## Sn2Te3 (R-3m), neutral B interstitial, 35-atom cell
r2SCAN+rVV10 results
maximum host-atom displacement: 0.267 Å

## Zn6S5Se (Cm), neutral Zn_i, cell size N_atoms = 36
hybrid DFT (HSE06) results
maximum host-atom displacement: 0.145 Å

## B5N4P (Imm2), neutral V_B (next to 3 N), cell size N_atoms = 70
DFT (r2SCAN) results
maximum host-atom displacement: 0.261 Å

## Ag5InF8 (C2/m), neutral Ag_i, cell size N_atoms = 28
DFT (r2SCAN) results
maximum host-atom displacement: 2.128 Å

## Ti2C (Fd-3m), neutral C_i, cell size N_atoms = 24
DFT (r2SCAN) results
maximum host-atom displacement: 0.065 Å

## K3InCl6 (R-3), neutral Cu_i, cell size N_atoms = 30
DFT (r2SCAN) results
maximum host-atom displacement: 1.274 Å

## In2NP (Cm), neutral V_In (site 3 of 6), cell size N_atoms = 36
DFT (r2SCAN) results
maximum host-atom displacement: 0.409 Å

## Hf2Ti2Al3 (Cmmm), neutral Al_Ti, cell size N_atoms = 28
DFT (r2SCAN) results
maximum host-atom displacement: 0.168 Å